First-principles data

The band of the O-H stretch of OH bonded to B and Hf (mixed with the O-H stretch of weakly hydrogen-bonded OH bonded to Si; one mode per cell) at the reacting site after the step B-O-H* + HfCl4 → B-O-HfCl3* + HCl (earlier: BCl3 binds at O-H and loses Cl as HCl, then H2O replaces the grafted group's Cl with OH, releasing HCl (twice)) on α-cristobalite SiO2(101) with 4.9 single silanols per nm² (1.6 nm² cell) was studied in r²SCAN+rVV10 (remark: the product may have lower forms), where its average length of the stretching bonds equals 0.964 Å, its Cartesian interatomic force constant along the bond equals 48.3 eV/Å² and its contribution of the assigned motion to the band equals 58 %.